First-principles data

When MgSn2HgTe4 [P2/m] is calculated with r²SCAN, the density of electronic states g(E) within roughly 0.4 eV on either side of the Fermi level is 0.284 states/eV per atom.

When the PtSTe(001) surface [P2₁/m] (13.4 Å film) is calculated with GGA-PBEsol, the mean nearest-neighbor separation is 2.498 angstrom, the slab thickness d between the centres of the outermost atoms is 11.75 angstrom and the shortest nearest-neighbor distance is 2.441 angstrom.

When WTiMo₂Te₈ [P1] is calculated with r²SCAN+rVV10, the density of electronic states g(E) within roughly 0.4 eV on either side of the Fermi level is 0.445 states/eV per atom.

We ran PET-OMat-S+D3(BJ) (machine-learned potential) on a neutral Se-on-Te antisite (3-fold site) in a sheet of Te2Se (48-atom cell, Se-rich) and found that its energy of formation is 0.01 eV.

When the Ti₃W₄(0001) surface [R3̄m] (6.3 Å film) is calculated with HSE12s (remark: doubtful: it includes the strain energy of another functional's geometry), the surface energy σ is 3.69 J/m2.

When VWCo₂Ge₂ [Pmn2₁] is calculated with GGA-PBEsol, the E_f is -0.24 eV/atom.

We ran DD-r²SCANH on Lu₂C₃N₆ [R3̄c] and found that its theoretical largest eigenvalue gap in the neighborhood of the Fermi level is 6.621 eV and its theoretical HOMO-LUMO gap is 6.621 eV.

When Mg₂Pt₅P₂ [P4/mmm] is calculated with GGA-PBEsol, the density of electronic states g(E) within roughly 0.4 eV on either side of the Fermi level is 0.261 states/eV per atom, the shear modulus (VRH average) is 57.30 GPa, the aggregate Young's modulus Y (VRH) is 155.6 GPa, the C11 is 255.7 GPa, the C12 is 110.5 GPa and the C13 is 159.5 GPa.

When the In₂PAs(112̄0) surface [P6̄m2] (3.9 Å film) is calculated with PET-MAD-S 1.6 (machine-learned potential), the surface energy σ is 0.24 J/m2.

We ran vdW-DF on I_Cl in CsClF₂ [R3̄m] (1 in 8) and found that its theoretical largest eigenvalue gap in the neighborhood of the Fermi level is 3.101 eV and its theoretical HOMO-LUMO gap is 3.101 eV.

We ran r²SCAN+rVV10+SOC on Si_C (site 1 of 2) in Zr₅C₄O [C2/m] (1 in 12) and found that its density of electronic states g(E) within roughly 0.4 eV on either side of the Fermi level is 0.279 states/eV per atom.

When neutral Hᵢ in HfTaTi₂Se₈ [Cm] (36-atom cell) is calculated with r²SCAN, the density of electronic states g(E) within roughly 0.4 eV on either side of the Fermi level is 0.395 states/eV per atom.